Calculated properties

the reaction NH3* + I* → NH2* + HI* on Ni/Si-terminated NiSi(010) (axes b < a < c)
functional: harmonic transition-state theory on RPBE//rev-vdW-DF2
log10 of the forward rate coefficient in s⁻¹ per surface site at 200 °C, for unit coverages of the reactants: -0.6
log10 of the forward rate coefficient in s⁻¹ per surface site at 300 °C, for unit coverages of the reactants: 1.9
log10 of the forward rate coefficient in s⁻¹ per surface site at 400 °C, for unit coverages of the reactants: 3.7
log10 of the reverse reaction rate per site in s⁻¹ at unit coverages and 300 °C: 11.7

zircon-type hafnium silicate, substitutional Fe on the Hf site (FeHf), charge 0, spin 3, about C1 symmetry, nucleus: Si with 4 O at 1.59 to 1.67 Å, 3.28 Å from the atom with the most spin
functional: PBEsol on HSE06 geometries
remark: the ground state is unsure; not a gapped ground state in this method
integrated spin magnetization in the atom's Voronoi volume: -0.005 electrons

amorphous 2:1:3 indium-gallium-zinc oxide, O atom (bonded to 2 In and 2 Zn at 1.96 to 2.37 Å), melt-quench model no. 3, without defects
functional: HSE06 on r²SCAN geometries
remark: such values missed their lab check; a learned potential made the glass
electric quadrupole coupling constant C_Q of the O-17 nucleus: 2.54 MHz

4H-silicon carbide (#186), complex formed by substitutional Al on the Si site and substitutional Al on the Si site (AlSi–AlSi), both defects at cubic (k) sites of the Si sublattice, net magnetic moment 2 μB at q = 0 and 1 μB at q = -1, not the lowest-energy form but a metastable one at q = -1
functional: HISS
remark: the spin is unsure; this method missed its lab check
trap level E_t − E_v (0/-): 0.12 eV
trap depth E_c − E_t (0/-): 3.56 eV

As-site S near the Al₂O₃/In₀.₅Ga₀.₅As(001) interface with arsenic-terminated In₀.₅Ga₀.₅As, 4.0 Å inside the In₀.₅Ga₀.₅As from interface 1, where its top As-terminated (001) surface meets Al₂O₃
functional: HSE06
remark: one site in one model; shallow levels aren't counted
thermodynamically stable charge state for all Fermi levels in the In₀.₅Ga₀.₅As gap: 1 e

amorphous 1:1:4 indium-gallium-zinc oxide, O atom (bonded to 4 Zn; 3.94 Å from the defect) at interstitial H (charge -1; as a hydroxyl; nearest metals Zn at 2.3 Å, Zn at 2.7 Å, Zn at 2.7 Å, Ga at 2.8 Å and In at 2.8 Å)
functional: r²SCAN
remark: such values missed their lab check; a learned potential made the glass; metals trap two of the electrons, and in HSE06 such forms are almost never as stable as charge +1; includes a lasting rearrangement of the glass
electric quadrupole coupling constant C_Q of the O-17 nucleus: -1.07 MHz
asymmetry η_Q of the quadrupole coupling tensor: 0.53

α-alumina (#167), substitutional Mo on the Al site (MoAl), spin magnetic moments of 0 and 1 μB in charge states -3 and -4, respectively, metastable in charge state -3
functional: HSE06
remark: a lower electronic state was found; an unsure charge correction; such values missed their lab check
structural relaxation energy of the q = -3 state from the atomic positions of the q = -4 state: 1.07 eV
Huang-Rhys parameter for charge state -3, from the relaxed geometry of charge state -4: 14
effective phonon frequency ħΩ for charge state -3 in the -3/-4 configuration coordinate diagram: 65 meV
structural relaxation energy of the q = -4 state from the atomic positions of the q = -3 state: 1.07 eV
Huang-Rhys parameter for charge state -4, from the relaxed geometry of charge state -3: 14
effective phonon frequency ħΩ for charge state -4 in the -3/-4 configuration coordinate diagram: 65 meV

monoclinic zirconia (#14), complex formed by the F interstitial and substitutional Ga on the Zr site (Fᵢ–Ga(Zr)), charge -2, on the O site with 3 Zr at 2.05 to 2.16 Å, atom: O with 1 Ga at 1.91 Å, 2 Zr at 2.07 to 2.08 Å and 1 F at 2.38 Å, 1.9 Å from the defect
functional: HSE06 ΔSCF on r²SCAN geometries
remark: such values missed their lab check
ΔE_B(O 1s) relative to the same site in the perfect lattice: -0.36 eV
O 1s XPS chemical shift vs. the mean of all oxygen sites in the defect-free crystal: -0.61 eV

HfO₂ (hafnium oxide), O recoil, monoclinic (baddeleyite), β = 99° with a < b < c, 4-coordinated by Hf, N = 192, T = 0 K, recoil direction d = [1 0.58 -0.25], 31° from the direction to a bonded neighbour, 1.0 Å miss distance from the O atom 2.8 Å ahead
functional: r²SCAN molecular dynamics
maximum kinetic energy of any atom other than the PKA at a recoil energy of 35.7 eV: 2.4 eV

amorphous In2O3, reaction In-O + NH3 → In-NH2 + H-O of one molecule with one In-O bond, at one 2.24 Å bond picked as typical, with the attacked In bonded to 6 O, and the leaving O to 4 In at angles of 99°, 100° and 103° to the bond, before the molecule comes
functional: r²SCAN+rVV10
remark: a learned potential made the glass
net atomic charge on the attacked In (Bader): 1.92 e
net atomic charge of the leaving O from Bader analysis: -1.27 e

isolated Pt adatom on Cu(110)
functional: transition-state theory on RPBE with r²SCAN+rVV10's prefactor
remark: the same calculation in r2SCAN+rVV10 missed its lab check on barriers; the prefactor is assumed, and may be tenfold off
Γ_ex per path for adatom exchange with a surface atom at 25 °C: 2.5e+07 s⁻¹
Γ_ex per path for adatom exchange with a surface atom at 100 °C: 2.4e+08 s⁻¹
Γ_ex per path for adatom exchange with a surface atom at 250 °C: 3.1e+09 s⁻¹
Γ_ex per path for adatom exchange with a surface atom at 400 °C: 1.3e+10 s⁻¹

MoP (molybdenum phosphide) (#187), WC structure, under uniaxial tensile stress along [0001]
functional: r²SCAN
Young's modulus E in the linear elastic regime: 417 GPa

post-reactive complex in the gas-phase abstraction reaction of MoCl₄ with SiCl₃ to give MoCl₃ and SiCl₄, quartet PES
functional: ωB97X-D3(BJ)
S_rel (298 K, 1 bar, separated reactants as zero): -144.7 J/(mol K)
net charge of the first reactant fragment from Hirshfeld population analysis: -0.15 e
net unpaired spin population on the atoms from the first reactant: 2.98

the reaction Co(CH2CHCH2)(CO)3* → Co(CH2CHCH)(CO)3* + H* on Co/Si-terminated CoSi(100) precovered with 5.1 I per nm², 1.56 nm² cell
functional: harmonic transition-state theory on r²SCAN+rVV10//rev-vdW-DF2
remark: the same calculation in rev-vdW-DF2 missed its lab check on clean surfaces' barriers; the slab's lower magnetic state isn't used; may be too fast, as any rise to the separated fragments isn't counted
log₁₀ of the forward rate constant k_f (s⁻¹) at 200 °C: -6.7
log₁₀ of the forward rate constant k_f (s⁻¹) at 300 °C: -3.8
log₁₀ of the forward rate constant k_f (s⁻¹) at 400 °C: -1.7
base-10 logarithm of the reaction probability per incident gas molecule at 300 °C, if not blocked by the layer: -17.4

rutile SnO₂(110) bearing terminal and bridging OH at 4.7 and 4.7 nm⁻² respectively, adsorbed product of the step O-H* + O-GaEt2* → (O)2GaEt* + C2H6 (earlier: GaEt3 binds at O-H and loses Et as C2H6), at a coverage of 0.78/nm²
functional: r²SCAN on r²SCAN+rVV10 geometries
remark: the product may have lower forms
vacuum level (VL) shift due to the adsorbate, referenced to the adsorbate-free surface: -0.27 eV

intermediate in the aqueous cleavage of the Si-Br bond of Si(SiH3)3-Br (a cluster model of silicon after a halogen's etch) by water, 2 further explicit waters, in pure water, associative path; at this point: adduct
functional: ωB97M-V/SMD//B3LYP-D4
bond order (Wiberg) of the Si–Br linkage to the departing fragment: 0.29
IAO partial charge of the central Si: 0.32 e
intrinsic atomic orbital (IAO) charge of the departing bromine: -0.67 e
Wiberg bond order of the new Si–O bond: 0.45

the second transition state in the aqueous oxidation of the Si-H bond of SiH(SiH3)(OH)-H (a cluster model of silicon) by H2O2, 3 further explicit waters, etchant at 1 mol/L, multistep oxidation; at this point: H-O forms, Si-H breaks, O-O breaks and H transfer
functional: ωB97M-V/SMD//B3LYP-D4
bond order (Wiberg) of the Si–H linkage to the departing fragment: 0.57
IAO partial charge of the central Si: 1.00 e
intrinsic atomic orbital (IAO) charge of the departing hydrogen: -0.20 e

Co (cobalt) (#194), under uniaxial tension along [10-10], all other stress components relaxed
functional: r²SCAN
remark: past the first instability in PBEsol
σ_true at 27.5% tensile strain: 22.5 GPa

interstitial O near the interface of amorphous HfO2 on amorphous InGa3Zn2O8, 3.4 Å into the amorphous HfO2 from interface 2, bonded to 2 Hf + 1 O at charge +2, bonded to 3 Hf at charge -2
functional: r²SCAN
remark: one site in one model; a metastable level in HSE06; the glass itself may hold the carrier; the defect moves or rebonds away from this site; its depth differs with its charge; the same calculation in HSE06 missed its lab check
0/-1 trap level above the valence band edge of amorphous InGa₃Zn₂O₈: 0.65 eV
0/-2 trap level above the valence band edge of amorphous InGa₃Zn₂O₈: 0.54 eV
-1/-2 trap level above the valence band edge of amorphous InGa₃Zn₂O₈: 0.42 eV

gas-phase protolysis SiH(N(CH3)2)3 + PH3 → CH3N(CH3)Si(N(CH3)2)(PH2)N(CH3)CH3 + H2
functional: transition-state theory with Eckart tunneling on ωB97M-V//ωB97X-D3(BJ)
remark: this method missed its lab check on rates
log10 of the bimolecular rate constant in cm³/(molecule·s) at 100 °C (high-pressure limit): -49.1
log10 of the bimolecular rate constant in cm³/(molecule·s) at 200 °C (high-pressure limit): -41.8
log10 of the bimolecular rate constant in cm³/(molecule·s) at 300 °C (high-pressure limit): -36.9
log10 of the bimolecular rate constant in cm³/(molecule·s) at 400 °C (high-pressure limit): -33.5

cubic strontium titanate (#221), substitutional Er on the Ti site (ErTi)
functional: r²SCAN with HSE06 band edges
remark: the host's gap is unsure; the carriers probably lie mostly on the host's atoms; this method missed its lab check; 4f levels left out
trap level E_t − E_v (+/-): 0.46 eV
trap depth E_c − E_t (+/-): 2.87 eV

GaAl3P4 (P-43m), Rh on Al's site, an ordered alloy
functional: HSE06
remark: less sure for a partly filled d or f shell
trap level E_t − E_v (+/0): 0.79 eV
trap depth E_c − E_t (+/0): 1.51 eV
trap level E_t − E_v (0/-): 1.23 eV
trap depth E_c − E_t (0/-): 1.07 eV

amorphous oxide of In and Zn in the atomic ratio 2:1, O atom (bonded to 2 In and 2 Zn; 2.90 Å from the defect) at an O vacancy (charge 0; the missing O was bonded to 4 In; nearest metals In at 1.4 Å, In at 2.0 Å, In at 2.4 Å, In at 2.8 Å and Zn at 3.7 Å)
functional: HSE06 on r²SCAN geometries
remark: such values missed their lab check; a learned potential made the glass
electric quadrupole coupling constant C_Q of the O-17 nucleus: 4.20 MHz

S at a subsurface interstitial site of the Si-terminated C49-TiSi₂(021) surface, axes a < c < b, 1.2 S atoms/nm², most stable site 2.37 to 4.73 Å deep
functional: BEEF-vdW on rescaled rev-vdW-DF2 geometries
remark: the same calculation in rev-vdW-DF2 missed its lab check on pure metals; the real surface would probably be partly covered by its own adatoms; metastable, as a structure with a displaced host atom lies over 1 eV lower
sulfur absorption energy from H₂S gas with release of H₂ gas (positive = endothermic): 4.84 eV
energy relative to adsorbed S: 6.63 eV

β-ZrF₄(100) with one added ZrF₄ unit, reaction Zr(NMe2)2* + F* + Ga(NMe2)3(g) → Zr(NMe2)3* + GaF(NMe2)2(g) at the added Zr atom (originally bonded to 6 F), 1.54 nm² supercell
functional: RPBE//r²SCAN+rVV10
remark: not checked against measurements; a state may be metastable
energy of reaction for ligand uptake: 0.19 eV

isolated Pt adatom on Ir(110)
functional: transition-state theory on r²SCAN+rVV10 with PBEsol's prefactor
remark: this method missed its lab check on barriers; the program warned about an electronic state; the slab's magnetism may be an artefact; the prefactor is assumed, and may be tenfold off
Γ_ex per path for adatom exchange with a surface atom at 25 °C: 1.3e-08 s⁻¹
Γ_ex per path for adatom exchange with a surface atom at 100 °C: 0.00014 s⁻¹
Γ_ex per path for adatom exchange with a surface atom at 250 °C: 5.4 s⁻¹
Γ_ex per path for adatom exchange with a surface atom at 400 °C: 1900 s⁻¹

amorphous SiO₂ bearing 2.1 trimethylsiloxy (OSiMe3) groups and 2.1 OH groups per nm², recoil ejection of H from the surface, 1.45 nm² slab at 0 K, H launched at 8.55 eV along the outward normal from 3.80 Å below the top atom, 1 bond to substrate O, single run
functional: r²SCAN molecular dynamics
remark: a learned potential made the glass
peak restoring force on H: 4.86 eV/Å
height gained by the hydrogen atom at the force maximum: 0.89 Å
ejection angle from the surface normal as the H clears the surface: 37 °
parallel kinetic energy E_∥ of H on clearing the surface: 0.70 eV
E_k(slab) when the H gets clear of the surface: 0.70 eV
greatest atomic displacement in the substrate at the instant the recoiling H escapes: 0.35 Å

amorphous In-Ga oxide (In:Ga = 2:1), mean spectrum of 64 random O atoms, defect-free, 1 eV broadening, energy scale calibrated to ZnO's measured peak
functional: LAK with a full core hole on r²SCAN geometries
remark: not checked against measurements; a learned potential made the glass
σ_peak (O K-edge absorption, 1st of 2 peaks): 0.93 Mb
X-ray absorption cross-section σ at the 2nd of 2 O K-edge peaks: 0.70 Mb

Zn2SnO4 (P4122) with Ti on 6.25% of the Zn sites (1.5×10²¹ cm⁻³), periodic array of neutral dopants, site beside 6 O, at the undoped r2SCAN lattice, site symmetry 2, no spin-orbit coupling
functional: LAK on r²SCAN geometries
remark: not checked against measurements
mean energy of the second-lowest majority-spin Ti d level in the conduction band above the valence band edge: 4.20 eV
bottom of the second-lowest majority-spin titanium d level in the conduction band above the valence band edge: 4.05 eV
upper band edge of the 2nd-lowest Ti d level (majority spin) in the CB above the VB edge: 4.35 eV
fractional occupancy of the second-lowest Ti d-derived level in the conduction band, majority spin: 0.0 %
on-site Ti contribution to the second-lowest majority-channel Ti d state in the conduction band: 79 %

alpha-calcium fluoride, diffusion of Ca-site Ni via Ca vacancies, path: the lowest for long-range travel, charge -2
functional: r²SCAN
remark: a rival form or path lies close; the supercell may bias an open shell's anisotropy; not checked against measurements
migration barrier at a hydrostatic volumetric strain of -1.5%: 1.665 eV
migration barrier at a hydrostatic volumetric strain of +1.5%: 1.485 eV
E_m at -2% biaxial (001) in-plane strain, most favourable orientation: 1.561 eV
E_m at +2% biaxial (001) in-plane strain, most favourable orientation: 1.320 eV
E_m under [110] uniaxial stress at -1% strain (most favourable orientation): 1.534 eV
E_m under [110] uniaxial stress at +1% strain (most favourable orientation): 1.532 eV

amorphous 1:1:2 indium-gallium-zinc oxide, Zn atom (neighbours O at 1.91, 1.92 and 1.99 Å; nearest metal Zn at 2.74 Å; 2.15 Å from the defect) with the most spin in its sphere at an O vacancy with one H 4.3 Å away (charge 0; as H on metal; the missing O was bonded to 2 In and 2 Zn; the metals nearest to the vacant site are Zn at 1.9 Å, In at 2.1 Å, Zn at 2.2 Å, Zn at 2.6 Å and Zn at 3.2 Å)
functional: LAK on r²SCAN geometries
remark: not checked against measurements; a learned potential made the glass; it may ionize in a larger cell; the isotropic part lacks core polarization; this form is never the stable one in HSE06
⁶⁷Zn isotropic hyperfine parameter A_iso: 183 MHz
principal value of A(⁶⁷Zn) with the smallest magnitude: 174 MHz
intermediate-magnitude ⁶⁷Zn A-tensor principal component: 176 MHz
principal value of A(⁶⁷Zn) with the largest magnitude: 199 MHz

hydroxylated wurtzite ZnO(0001) with a bridging OH density of 5.6 × 10¹⁴ cm⁻², surface O atom (bonded to H and Zn, and to Hf of the adsorbate; donating an H bond to O; 0.5 Å above the adsorbate-free surface's top heavy atom; one of 2 alike) beside intact adsorbed HfCp(NMe2)3, at a coverage of 0.92/nm²
functional: PBEsol ΔSCF on r²SCAN+rVV10 geometries
remark: its lab check passed, but had no case like this; the slab has an unscreened polarization field; partly dissociated, with a bond stretched by over 18%; the slab's own field lowers the top's lines by roughly 0.2 eV against the substrate's; a bond of the surface opens
O 1s core ionization energy (relative to the vacuum level of the surface with no adsorbate, calibrated using one experimental peak): 533.90 eV
O 1s binding energy shift relative to the substrate peak: 0.38 eV